Sn$_2$Ge$_3$C(100) slab (Imm2), 7.8 Å thick film
functional: r2SCAN meta-GGA
IP: 4.57 eV